| Compound | Space group | System | Functional | Remark | VBM depth below vacuum [eV] |
|---|---|---|---|---|---|
| CuBi3O6 | P2/m | (110) surface, 9.5 Å film | r²SCAN+D4 | - | 5.40 |
| Bi4SeTe5 | C2/m | (010) face, 4.3 Å thick film | GGA-PBEsol | - | 4.93 |
| ScCuOS | P4/nmm | (101) face, 16.5 Å thick film | HISS | - | 5.37 |
| Pb3SeTe2 | Pmmn | (100) face, 6.7 Å thick film | r²SCAN | - | 4.52 |
| GaAl2PSb2 | Imm2 | (100) face, 8.4 Å thick film | GGA-PBEsol | - | 5.08 |
| β-KBH4 | - | (001) face, 9.8 Å thick film | GGA-PBEsol | - | 6.60 |
| ZnInPS | R3m | (11-20) face, 12.0 Å thick film | HSE06 | - | 5.97 |
| BaGaGeH | P3m1 | (11-20) face, 10.8 Å thick film | LDA | - | 3.73 |
| Li4BaAs2 | R-3m | (11-20) face, 11.1 Å thick film | HSE06 | - | 3.96 |
| Cd2GeSe4 | I-42m | (101) face, 15.7 Å thick film | GGA-PBEsol | - | 5.83 |
| RbNa2AuO2 | Pnnm | (010) face, 10.1 Å thick film | HISS+SOC | - | 3.56 |
| Al4N2PAs | P3m1 | (11-20) face, 7.0 Å thick film | GGA-PBEsol | - | 5.10 |
| Rb2MgCl2Br2 | I4/mmm | (100) face, 12.5 Å thick film | GGA-PBEsol | - | 5.77 |
| Cs2NaMnH6 | P-3m1 | (11-20) surface, 9.3 Å film | HSE06 | - | 3.04 |
| AgTaO3 | P4/mbm | (100) face, 11.0 Å thick film | HSE06 | - | 7.15 |
| LiRhS2 | P-3m1 | (10-10) face, 6.2 Å thick film | TASK | - | 5.67 |
| CsLiCu2Br4 | I222 | (001) face, 13.5 Å thick film | HISS+SOC | - | 6.90 |
| K2HOBr | P21/m | (100) face, 12.6 Å thick film | PBE0@PBE | - | 6.23 |
| NaBGeO4 | I-4 | (100) face, 9.6 Å thick film | vdW-DF-cx | - | 6.31 |
| Cd3ZnS3Te | Cm | (010) face, 10.3 Å thick film | r²SCAN | - | 5.91 |
| alpha-UO3 | P-3m1 | (10-10) surface, 16.3 Å film | GGA-PBEsol | - | 7.35 |
| Bi2Sb2S3Se3 | Pmc21 | freestanding sheet, 2 monolayers | rev-vdW-DF2 | doubtful | 5.59 |
| SrNiF4 | Cmc21 | (010) face, 7.2 Å thick film | LDA | not the ground state | 5.40 |
| LiFeAl2O6 | C2/m | (010) face, 4.2 Å thick film | r²SCAN | not the ground state | 6.33 |